formula & space group & case & theory & remark & defect formation enthalpy ΔHf [eV] \\
\hline
monoclinic Ba4Bi2O & P21/m & V_Ba[0] (site 2 of 3), 28-atom cell, chemical potentials of the pure elements & GGA-PBEsol & doubtful: the cell, or its vacuum, may be too small for this result & 3.21 \\
tetragonal TiTa & P4/mmm & V_Ta[0] (14-fold site), 32-atom supercell, Ti-rich conditions & r²SCAN & - & 2.13 \\
tetragonal BaCrNiAs2 & I-4m2 & Cr_Ni[0], 25-atom cell, chemical potentials of the pure elements & PET-OMat-S (machine-learned potential) & - & 0.79 \\
monoclinic Sr2AlBiO6 & P21/c & V_O[0] (site 3 of 3), 40-atom cell, chemical potentials of the pure elements & r2SCAN+D3(BJ)-ATM & doubtful: it includes the strain energy of another functional's geometry & 2.23 \\
monoclinic InAl5Sb6 & Pm & Sb_Al[0] (site 5 of 5), 24-atom cell, chemical potentials of the pure elements & GGA-PBEsol & - & 1.59 \\
MgCu9In2 & C2/m & neutral Cu vacancy (site 1 of 3), 36-atom cell, from the pure elements & vdW-DF2 & doubtful: it includes the strain energy of another functional's geometry & -0.25 \\
double perovskite Sr2CoNbO6 & Fm-3m & Co_Nb[0], 40-atom cell, chemical potentials of the pure elements & BLYP & doubtful: it includes the strain energy of another functional's geometry & 7.58 \\
trigonal SrPtTeO6 & P312 & Sr_i[0], 27-atom cell, chemical potentials of the pure elements & rMS-RPBEl & - & -1.09 \\
ZrTiZn4 & F-43m & neutral Ti-on-Zr antisite, 24-atom cell, from the pure elements & optB88-vdW & doubtful: it includes the strain energy of another functional's geometry & 0.35 \\
tetragonal Nb3Ru4Al & P4/mmm & Al_Nb[0] (14-fold site), 32-atom cell, chemical potentials of the pure elements & HSE & doubtful: it includes the strain energy of another functional's geometry & -1.53 \\
orthorhombic BaPd4B & Pnma & Pd_i[0], 24-atom cell, chemical potentials of the pure elements & HSE & doubtful: it includes the strain energy of another functional's geometry & 2.15 \\
cubic HfIrCoAl & F-43m & V_Ir[0], 32-atom cell, chemical potentials of the pure elements & GGA-PBEsol & - & 1.79 \\
tetragonal Zr8C4O & P-4m2 & Zr_i[0], 26-atom cell, chemical potentials of the pure elements & HSE & doubtful: it includes the strain energy of another functional's geometry & 5.52 \\
YTi2Rh2 & I4/mmm & neutral Ti-on-Rh antisite, 25-atom cell, from the pure elements & HSE & doubtful: it includes the strain energy of another functional's geometry & 3.13 \\
triclinic Ge6SSe4Te & P1 & Se_Ge[0] (site 6 of 6), 24-atom cell, chemical potentials of the pure elements & vdW-DF2 & doubtful: it includes the strain energy of another functional's geometry & 1.95 \\
Sc4AuSeS2 & P2/m & neutral Se-on-S antisite (site 1 of 2), 32-atom cell, from the pure elements & r²SCAN & - & 0.66 \\
In7P6Sb & P1 & neutral P vacancy (site 6 of 6), 28-atom cell, from the pure elements & r²SCAN & - & 2.90 \\
tetragonal La2Zn5Al3 & P-4m2 & C_i[0], 30-atom cell, chemical potentials of the pure elements & N12 & doubtful: it includes the strain energy of another functional's geometry & 1.61 \\
orthorhombic NbPtB & Cmcm & V_B[0], 30-atom cell, chemical potentials of the pure elements & GGA-PBEsol & - & 2.58 \\
Ga3Al3P4As2 & Pm & neutral Al interstitial, 24-atom cell, from the pure elements & HSE & doubtful: it includes the strain energy of another functional's geometry & 3.62 \\
rhombohedral Zr6CO & R32 & N_i[0], 32-atom cell, chemical potentials of the pure elements & SOGGA & doubtful: it includes the strain energy of another functional's geometry & -3.81 \\
tetragonal BaAg2InSe4 & I-42m & V_Se[0], 32-atom cell, chemical potentials of the pure elements & HSE & doubtful: it includes the strain energy of another functional's geometry & 0.47 \\
Ba2HfS4 & P21/m & neutral S vacancy (site 3 of 3), 28-atom cell, from the pure elements & r2SCAN-L & doubtful: it includes the strain energy of another functional's geometry & 4.66 \\
Sc8C3N & R-3m & neutral Sc vacancy (next to 2 C and 1 N), 24-atom cell, from the pure elements & HSE & doubtful: it includes the strain energy of another functional's geometry & 4.11 \\